Simulation summary

crystal & symmetry & system & method & ΔH_f [eV per atom] \\
\hline
LiPt3 & Pm-3m & - & DFT (r2SCAN) & -0.46 \\
LiV₅₄ & P4/mmm, No. 123 & NM calculation & DFT (r2SCAN) & 0.07 \\
C₄ClO₁₂Zr₃₂ & Cm, No. 8 & NM calculation & DFT (r2SCAN) & -1.61 \\
GaO₆TaTi & P4₂nm, No. 102 & - & DFT (r2SCAN) & -2.88 \\
BeCdS₂ & I4̄2d, No. 122 & - & DFT (r2SCAN) & -0.98 \\
AgAu₆Mg₃ & P2₁/m, No. 11 & - & DFT (r2SCAN) & -0.43 \\
anti-CdCl2-type CY₂ & - & - & r²SCAN+rVV10 & -0.43 \\
CuGa15Bi8P8 & C2 & - & r²SCAN+rVV10 & -0.16 \\
WMo7 & P4/mmm & - & DFT (r2SCAN) & 0.00 \\
ZrSnTe4 & Cmc21 & - & rev-vdW-DF2 & -0.54 \\
NiAs-type IrSb & - & - & DFT (r2SCAN) & -0.23 \\
Ti3MoB4 & Pm & - & DFT (r2SCAN) & -0.88 \\
Ni2NbIn & Fm-3m & - & DFT (r2SCAN) & -0.20 \\
CdSn2As2 & R-3m & - & r²SCAN+rVV10 & -0.10 \\
CoIn4 & P4/mmm & - & DFT (r2SCAN) & 0.06 \\
DyNaO₂ & C2/c, No. 15 & - & DFT (r2SCAN) & -3.08 \\
Au₃Ba₆Rh & P2₁/c, No. 14 & - & DFT (r2SCAN) & -0.55 \\
Ge₄Ni₃Th₃ & I4̄3d, No. 220 & - & DFT (r2SCAN) & -0.69 \\
CsNdS2 & R-3m & - & r²SCAN+rVV10 & -2.13 \\
BrLaSi & P3̄m1, No. 164 & - & r²SCAN+D4 & -1.50 \\
Ca2In3Sn3 & Pmmm & - & DFT (r2SCAN) & -0.39 \\
Mo₃V₂W₄ & I4/mmm, No. 139 & - & DFT (r2SCAN) & -0.08 \\
Hf20Zr4C16Br & P1 & no spin & DFT (r2SCAN) & -0.83 \\
BiMgMn & P2₁/m, No. 11 & - & DFT (r2SCAN) & -0.12 \\